Simulation summary

r²SCAN predicts that Ca7Bi3O2 in I4/mmm ((001) biaxial strain, ε = +0.8%) has a volume of 25.3 A^3/atom.